First-principles data

## OH-terminated amorphous Al$_{2}$O$_{3}$ (7.2 OH nm⁻²), gain peak (mostly the bend of OH bonded to two Al; the higher in wavenumber of 2 such) in the infrared difference spectrum (after less before, reacting groups only, field normal to the surface, 20 cm-1 line width) of the step O-H* + HfCl4 → O-HfCl3* + HCl, slab model with a cell area of 1.1 nm²
r2SCAN+rVV10 results
remark: such values missed their lab check in r2SCAN+rVV10; one small patch, and a learned potential made the glass; other bonds also changed, which the equation doesn't show; the product may have lower forms
harmonic frequency: 1308 cm⁻¹

## Mo(CH2CHCH2)Cp(CO)2 adsorbed on Mo(321) precovered with 10.8 H per nm², periodic surface cell of 1.67 square nanometres
rev-vdW-DF2 results
remark: an adsorbate's ring lies on the surface, and has nearly left its metal
minimum Mo-Mo bond length between adsorbate and surface: 2.56 angstrom
shortest C–Mo bond length between adsorbate and surface: 2.10 angstrom
shortest H–Mo bond length between adsorbate and surface: 1.94 angstrom
shortest O–Mo bond length between adsorbate and surface: 2.14 angstrom
C–H bond length in the adsorbate: 1.20 angstrom
longest intra-adsorbate Mo-C bond length: 2.58 angstrom

## alpha-quartz silica (P3$_{2}$21), $\mathrm{Zr_{Si}}$-$\mathrm{N_{O}}$ pair, charge +2, spin 1/2, about C1 symmetry, nucleus: O with 1 Si at 1.63 Å and 1 Zr at 1.91 Å, 2.76 Å from the atom with the most spin
HSE06 results
integrated p spin density inside the atomic PAW sphere: 0.016 electrons

## adsorbate-free Ge(100) with buckled Ge-Ge dimers in a p(2×2) arrangement, F atom (bonded to C; one of 6 alike) of intact adsorbed hexafluoroacetylacetone (enol), areal coverage of 0.78 per square nanometer
PBEsol ΔSCF on r2SCAN+rVV10 geometries results
remark: not checked against measurements
F 1s binding energy shift with respect to F bonded to C in Hhfac vapor, average of 6 like atoms: -2.26 eV

## bare Pt(111) surface, one impact of a neutral 4 eV Xe atom, projectile launched 45° from the normal, aimed to miss one top-layer platinum atom by 1.61 Å and another by 0.84 Å, 0 K substrate, depths taken from the highest host atom, negative above it
r2SCAN molecular dynamics results
remark: one trajectory, not a mean
potential energy gained by the system at time 436.4 fs: 0.55 eV
potential energy gained by the system at time 478.4 fs: 0.60 eV

## gas-phase oxidative addition CuCp + SiH2Cl2 → Cu(SiH2Cl)CpCl
transition-state theory with Eckart tunneling on PW6B95-D3(BJ)//ωB97X-D3(BJ) results
remark: the same calculation in ωB97M-V missed its lab check on rates; overstated, as the saddle lies below the reactants; may be far slower at low pressure
log₁₀[k$_{∞}$(100 °C)/(cm³ molec⁻¹ s⁻¹)]: -9.6
log₁₀[k$_{∞}$(200 °C)/(cm³ molec⁻¹ s⁻¹)]: -10.0
log₁₀[k$_{∞}$(300 °C)/(cm³ molec⁻¹ s⁻¹)]: -10.7
log₁₀[k$_{∞}$(400 °C)/(cm³ molec⁻¹ s⁻¹)]: -11.2

## bixbyite (Ia-3) In$_{2}$O$_{3}$ with a hydroxylated (111) face carrying bridging OH at an areal density of 3.4 nm⁻², C atom (in C5HF6O2; bonded to O and 2 C; one of 2 alike) of reacted hexafluoroacetylacetone (enol) (split into C5HF6O2 (on In) and H (on O)), areal coverage of 0.56 per square nanometer
HSE06 ΔSCF on r2SCAN+rVV10 geometries results
remark: its lab check passed, but had no case like this; other products may be lower; less sure, as electrons probably drifted into a level that the hole pulls down
C 1s core-level binding energy (CLBE, from the surface's pre-adsorption vacuum level, aligned to one measured peak): 292.17 eV

## amorphous Ga$_{2}$O$_{3}$, Ga atom (bonded to 4 O at 1.81 to 1.88 Å), defect-free, melt-quenched sample 6
r2SCAN with semicore states results
remark: such values missed their lab check; a learned potential made the glass
⁷¹Ga C_Q: 14.8 MHz

## interstitial O atom near the interface of a SiO$_{2}$ layer on Si(001), 0.1 Å into the amorphous SiO2 from interface 1, bonded to 2 Si at charge 0
HSE06 results
remark: one site in one model; shallow levels aren't counted
most stable charge state over the full Si bandgap: 0.00 e

## monoclinic HfO2 (P21/c), Pb on Hf's site, charge -1, spin 1/2, about C1 symmetry, nucleus: O with 3 Hf at 2.12 to 2.19 Å and 1 Pb at 2.30 Å, 2.3 Å from the atom with the most spin
PBEsol on HSE06 geometries results
remark: this charge is never the stable one
a$_{iso}$(¹⁷O): -59.1 MHz
¹⁷O anisotropic hfi parameter (A∥ − a)/2: -15.3 MHz
quadrupolar coupling constant χ of oxygen-17: -1.08 MHz
site spin magnetisation (Voronoi-cell integration): 0.104 electrons

## pristine Cu(110), ordered monolayer of the phosphonic acid C18H39O3P (R-PO(OH)2 → RPO3H* + ½ H2, R = octadecyl), 3.19 × 10¹⁴ molecules/cm², 2 per cell
optB88-vdW on rev-vdW-DF2 geometries results
remark: not checked against measurements; noisy by about 0.05 eV
surface work function prior to functionalisation: 4.75 eV

## a-InGaZnO$_{4}$ obtained at a quenching rate of 3 K ps⁻¹, O atom (bonded to 2 Ga and 1 Zn; 2.90 Å from the defect) at an O vacancy (charge +2; the missing O was bonded to 1 Ga and 2 Zn; nearest metals Zn at 2.2 Å, Ga at 2.7 Å, Zn at 2.8 Å, Zn at 3.0 Å and Ga at 3.5 Å)
r²SCAN results
remark: not checked against measurements; a learned potential made the glass; includes a lasting rearrangement of the glass; without the cell's charged background, about 0.2 eV higher per unit of positive charge; with the core hole its sign may differ
initial-state oxygen 1s core-electron binding energy minus its mean value in the film without defects: 0.85 eV
O 1s binding energy shift in the initial-state approximation, relative to the same atom without the defect: 0.74 eV